DFT results

With r²SCAN+rVV10, we obtain for the reaction RuCp2 → C10H9Ru* + H* (by C-H scission; RuCp2 = bis(cyclopentadienyl)ruthenium) on bare Ru(0001) surface (1.01 nm² surface unit cell) a Bader partial charge on the reacting Ru atom in the transition-state structure of 0.09 e, a Bader partial charge on the reacting C atom in the transition-state structure of -0.27 e and a Bader partial charge on the reacting H atom in the transition-state structure of -0.04 e.